HSE06 ΔSCF on r2SCAN+rVV10 geometries gives a C atom (in a molecule with no bond to the surface; bonded to 3 H and O) of intact adsorbed Hf(MeCp)2Me(OMe) on non-crystalline SiO2 carrying 4.1 OH per nm² of surface (surface coverage 0.69 nm⁻²) (remark: not checked against measurements; one small patch, and a learned potential made the glass; the surface is metastable, as it has a lower form) a core-level C 1s binding-energy shift (relative to C bonded to 3 H and O in gaseous Hf(MeCp)2Me(OMe)) of 0.12 eV.